- antifluorite Li2S (Fm-3m), neutral H in an interstitial position (H_i), 48-atom cell: DFT (PBEsol) total spin moment per cell 1 Bohr magnetons
- orthorhombic InGa2PAs2 (Imm2), (100) face, 6.1 Å film: DFT (PBEsol) surface formation energy 0.72 J/m²
- orthorhombic Co2P, (001) face, 9.8 Å film: PET-OMat-S (machine-learned potential) surface formation energy 1.82 J/m²
- Hf4ZrN5 (I4/m), neutral N vacancy (next to 4 Hf and 2 Zr), 30-atom cell: DFT (PBEsol) DOS within ~0.4 eV of E_F 0.321 states/eV per atom